DFT results

According to BLYP, La$_2$Au (Pnnm) (in the unit cell of La$_2$Ir) has an electronic density of states near the Fermi level (within about 0.4 eV) of 1.703 states/eV per atom.
According to r2SCAN-L, LaCo$_2$As$_2$ (Fmmm) has an electronic density of states near the Fermi level (within about 0.4 eV) of 0.585 states/eV per atom, a DOS spin polarization near E$_F$ of 1.71 % and a largest local spin magnetic moment μ$_{spin}$ of 0.872 Bohr magnetons.
According to DFT (PBEsol), Zr$_4$V$_2$CN$_5$ (P3m1) has an electronic density of states near the Fermi level (within about 0.4 eV) of 0.435 states/eV per atom, a Voigt–Reuss–Hill shear modulus of 135.7 GPa, a Young's modulus (Voigt–Reuss–Hill average) of 348.0 GPa, a second-order elastic constant C$_{11}$ of 469.4 GPa, a second-order elastic constant C$_{12}$ of 157.7 GPa and a second-order elastic constant C$_{13}$ of 146.5 GPa.
According to DFT-LDA, SrGe2P2 (C2/m) has an electronic density of states near the Fermi level (within about 0.4 eV) of 0.095 states/eV per atom.
According to r2SCAN meta-GGA, BaSrMg$_2$Si$_2$ (P4mm) has an electronic density of states near the Fermi level (within about 0.4 eV) of 0.098 states/eV per atom.
At the DFT-LDA level, VFe (C2/c) shows an electronic density of states near the Fermi level (within about 0.4 eV) of 1.251 states/eV per atom, a DOS spin polarization near E$_F$ of 26.91 % and a largest local spin magnetic moment μ$_{spin}$ of 1.290 Bohr magnetons. Measurements on VFe (CsCl type, ordered, Pm-3m) find an ordered moment of 1.14 μB (for Fe, approximate, derived from sublattice moments of 80% ordered sample).
At the DFT (PBEsol) level, Ni$_3$WB$_4$ (Cm) shows an electronic density of states near the Fermi level (within about 0.4 eV) of 0.423 states/eV per atom, a Voigt–Reuss–Hill shear modulus of 96.92 GPa, a Young's modulus (Voigt–Reuss–Hill average) of 261.4 GPa, a highest zone-center phonon frequency of the computed cell of 781.6 cm^-1, a formation energy referenced to the Cmcm phases of WB and NiB of 99.00 meV/atom and a Poisson's ratio (Voigt–Reuss–Hill average) of 0.349.
At the optB86b-vdW level, LaNi2PN (Cmcm) shows an electronic density of states near the Fermi level (within about 0.4 eV) of 0.671 states/eV per atom.
At the r2SCAN meta-GGA level, Cu3Au3Ga2 (Fmmm) shows an electronic density of states near the Fermi level (within about 0.4 eV) of 0.295 states/eV per atom and a highest zone-center phonon frequency of the computed cell of 197.0 cm^-1.
According to DFT (PBEsol), V3Pd2 (I4/mmm) has an electronic density of states near the Fermi level (within about 0.4 eV) of 0.884 states/eV per atom.
At the AM05 level, Ru$_3$RhSn$_8$ (P422) (ε$_{biax}$ = -1% in the (100) plane) shows an electronic density of states near the Fermi level (within about 0.4 eV) of 0.571 states/eV per atom.
According to HISS, Rh$_3$Pt$_3$Au$_2$Zn$_4$ (I4/mmm) has an electronic density of states near the Fermi level (within about 0.4 eV) of 0.396 states/eV per atom and a formation energy referenced to the P4/mmm phases of Pt$_3$AuZn$_2$ and Rh$_3$AuZn$_2$ of -14.96 meV/atom.
At the HSE06 hybrid DFT level, LaLuAg$_2$O$_2$ (Imma) shows an electronic density of states near the Fermi level (within about 0.4 eV) of 0.195 states/eV per atom and a highest zone-center phonon frequency of the computed cell of 584.1 cm^-1.
According to SG4, LaRh$_2$Zn$_3$ (P6/mmm) has an electronic density of states near the Fermi level (within about 0.4 eV) of 0.574 states/eV per atom.
According to r2SCAN+rVV10, PdTeSe (P2$_1$/c) has an electronic density of states near the Fermi level (within about 0.4 eV) of 0.500 states/eV per atom.
According to r2SCAN+D3(BJ)-ATM, Ta$_2$Nb$_2$W$_4$BC$_3$ (Cm) has an electronic density of states near the Fermi level (within about 0.4 eV) of 0.361 states/eV per atom and a formation energy referenced to the Pm phases of TaNbW$_2$C$_2$ and TaNbW$_2$B$_2$ of -29.26 meV/atom.
According to DFT (PBEsol), Mn$_4$Ru$_2$AlGa$_5$ (I4mm) (remark: not the ground state; doubtful: it relaxed to a cell whose proportions differ from the given one's by over 8%) has an electronic density of states near the Fermi level (within about 0.4 eV) of 0.735 states/eV per atom, a DOS spin polarization near E$_F$ of -45.56 %, a Voigt–Reuss–Hill shear modulus of 64.35 GPa, a Young's modulus (Voigt–Reuss–Hill average) of 171.5 GPa, a highest zone-center phonon frequency of the computed cell of 323.7 cm^-1 and a largest local spin magnetic moment μ$_{spin}$ of 2.113 Bohr magnetons.
At the DFT-LDA level, Sr$_4$LaZn (P4/mmm) shows an electronic density of states near the Fermi level (within about 0.4 eV) of 1.354 states/eV per atom.
At the vdW-DF2 level, Cu$_6$SnTeSe$_4$S$_4$ (Imm2) shows an electronic density of states near the Fermi level (within about 0.4 eV) of 0.401 states/eV per atom.
According to optB88-vdW, Mg$_2$CaBN$_3$ (P6$_3$/mmc) (ε$_{biax}$ = -1.5% in the (0001) plane) has an electronic density of states near the Fermi level (within about 0.4 eV) of 0.199 states/eV per atom, a strain energy of 3.727 meV/atom and a mean in-plane stress (negative in compression) of -2.814 GPa.
At the rVV10 level, V$_4$Si$_3$GeS$_4$ (I$\bar{4}$2m) shows an electronic density of states near the Fermi level (within about 0.4 eV) of 0.722 states/eV per atom, a Voigt–Reuss–Hill shear modulus of 70.69 GPa, a Young's modulus (Voigt–Reuss–Hill average) of 179.9 GPa, a second-order elastic constant C$_{11}$ of 263.2 GPa, a second-order elastic constant C$_{12}$ of 69.04 GPa and a second-order elastic constant C$_{13}$ of 75.29 GPa.
According to rVV10, Sc$_2$ZrTiAg$_8$ (I4/mmm) has an electronic density of states near the Fermi level (within about 0.4 eV) of 0.487 states/eV per atom, a DOS spin polarization near E$_F$ of 8.81 % and a largest local spin magnetic moment μ$_{spin}$ of 0.651 Bohr magnetons.
At the HSEsol+SOC level, Zr$_3$AgAu$_5$Al$_3$ (Imm2) shows an electronic density of states near the Fermi level (within about 0.4 eV) of 0.266 states/eV per atom.
At the optB86b-vdW level, Rh$_3$ZnGa$_2$ (P4/mmm) shows an electronic density of states near the Fermi level (within about 0.4 eV) of 0.241 states/eV per atom.